[r²SCAN] Sn2Pr2O7 pyrochlore: ε_STH − ε_VBM = 1.42 eV, self-trapping energy for holes = 0.43 eV
[r²SCAN] CuBC4N4 [P-43m]: ε_STH − ε_VBM = 0.80 eV, self-trapping energy for holes = 0.276 eV
[r2SCAN+rVV10] C4H6O5N6 [P2_1]: ε_STH − ε_VBM = 0.93 eV, self-trapping energy for holes = 0.332 eV
[r2SCAN+rVV10] K2CaSe2O6 [R-3m]: ε_STH − ε_VBM = 1.98 eV, self-trapping energy for holes = 0.794 eV
[r2SCAN+rVV10] AuSbSO2F6 [P2_1/c]: ε_STH − ε_VBM = 1.26 eV, self-trapping energy for holes = 0.60 eV
[r²SCAN] SnMgBi2O6 [R3]: ε_STH − ε_VBM = 1.38 eV, self-trapping energy for holes = 0.57 eV
[r2SCAN+rVV10] C5H9ON [P2_1/c]: ε_STH − ε_VBM = 3.54 eV, self-trapping energy for holes = 0.375 eV
[r²SCAN] zincblende MgO: ε_STH − ε_VBM = 1.61 eV, self-trapping energy for holes = 0.589 eV
[r2SCAN+rVV10] MgCsCl3 [P6_3/mmc]: ε_STH − ε_VBM = 2.44 eV, self-trapping energy for holes = 0.78 eV
[r²SCAN] MgBa2O3 [C2/c]: ε_STH − ε_VBM = 1.55 eV, self-trapping energy for holes = 0.55 eV
[r²SCAN] Ti2NdNaO6 [Pmn2_1]: ε_STH − ε_VBM = 1.46 eV, self-trapping energy for holes = 0.566 eV
[r²SCAN] GaAlS3 [Cc]: ε_STH − ε_VBM = 0.70 eV, self-trapping energy for holes = 0.15 eV
[r²SCAN] HgAl2S4 [I-4]: ε_STH − ε_VBM = 1.32 eV, self-trapping energy for holes = 0.38 eV
[r²SCAN] BaBr2O6 [C2/c]: ε_STH − ε_VBM = 2.53 eV, self-trapping energy for holes = 0.87 eV, depth of the self-trapped hole level on O = 2.53 eV
[r²SCAN] MgSb2O6 [P42/mnm]: ε_STH − ε_VBM = 1.26 eV, self-trapping energy for holes = 0.20 eV
[r2SCAN+rVV10] Ni2C6P2O9 [P-43m]: ε_STH − ε_VBM = 1.28 eV, self-trapping energy for holes = 0.611 eV